Calculated properties

At the optPBE-vdW level, Mg2NiZn [Fm-3m] shows a DOS within ~0.2 eV of EF of 0.398 states/eV per atom and an average vF of 8.420 10⁵ m/s.
According to PBEsol, Cd2Zn3S3Se2 [R3m] (remark: without LO-TO splitting) has a maximum zone-center phonon frequency (no LO-TO splitting) of 320 1/cm.